Compound & Case & Theory & Remark & Base-10 logarithm of the gas permeability of that cell in mol/(m·s·Pa) at 25 °C in the dilute limit \\
\hline
vitreous SiO2 & one H2O molecule, one amorphous cell, at its Si8O8 ring bottleneck, nearest atom 2.16 Å from the center in the gas-free matrix, minimum penetrant–matrix distance H–O 2.00 Å & transition-state theory on r2SCAN+rVV10 & this method missed its lab check on average over such films; a learned potential made the glass; may hold only below about 10^5 Pa; uncertain by an order of magnitude or more; a real film may be far more permeable & -18.6 \\